Computed values

With PET-MAD-S 1.6 (machine-learned potential), we obtain for TaWRu4Pt2 (space group C2/m, monoclinic) (remark: without LO-TO splitting) a highest zone-center phonon of 254 cm⁻¹.
With r2SCAN, we obtain for TiNiCuAl (space group F-43m, cubic) (ε_biax = -1% in the (001) plane) a lowest optical phonon at the zone centre (negative if imaginary) of 133.8 cm⁻¹.
Calculations on CaCdZnTe2Se (space group C2) with HSE06 yield a computed smallest direct gap of 2.054 eV.
With r2SCAN, we obtain for PdSnS2 (space group R-3m, rhombohedral) a resistivity times mean free path, ρλ (in the basal plane) of 10.51 10⁻¹⁶ Ω m² and a resistivity times mean free path, ρλ (along c) of 10.21 10⁻¹⁶ Ω m².
Calculations on TaMoIr10 (space group C2/m, monoclinic) with WC yield a density of states within about 0.4 eV of the Fermi level of 0.681 states/eV per atom.
Calculations on Mo3SSe3Te2 (space group P3m1) with r2SCAN (remark: doubtful: it includes the strain energy of another functional's geometry) yield a formation energy of -0.39 eV per atom.
Calculations on Ba2AuIn3 (space group Cm, monoclinic) (+3% biaxial strain parallel to (001), zero out-of-plane strain) with r2SCAN (remark: without LO-TO splitting) yield a highest zone-center phonon of 124 cm⁻¹.
Calculations on Ir4Tl4AlB (space group C2/m, monoclinic) with vdW-DF-cx yield a density of states within about 0.2 eV of the Fermi level of 0.377 states/eV per atom.
With rVV10, we obtain for In2S2Se (space group R-3m, rhombohedral) a bulk modulus of 42 GPa.
Calculations on Hf2TiTe6 (space group P-3m1, trigonal) with r2SCAN+D3(BJ) (remark: without LO-TO splitting) yield a highest zone-center phonon of 254 cm⁻¹.
Calculations on chalcostibite copper antimony disulphide (ε_biax = +1.2% in the (100) plane) with PBEsol yield an energy relative to the unstrained cell of 2.350 meV/atom and a mean in-plane stress, positive in tension of 1.531 GPa.
With HSE06, we obtain for InGaBAlAs4 (space group Pm, monoclinic) a formation energy of -0.19 eV per atom.
Calculations on NbWTiO9 (space group P3m1, trigonal) (using the NbWIrO9 cell parameters) with PBEsol yield a density of states within about 0.4 eV of the Fermi level of 0.617 states/eV per atom, a spin polarisation near the Fermi level of -4.84 % and a largest spin moment on one atom of 0.227 μB.
With PET-OMAD-S (machine-learned potential), we obtain for Au4Al (space group I4/m, tetragonal) a formation energy of -0.22 eV per atom.
Calculations on In4Ni4Bi3Sb (space group P-43m, cubic) with r2SCAN yield a volume of 21.3 Å³ per atom.
With HSE06, we obtain for Na2La2Se3S (space group Cm, monoclinic) (remark: doubtful: it includes the strain energy of another functional's geometry) an energy of mixing from NaLaSe2 and NaLaS2 in the R-3m structure of 3.354 meV/atom.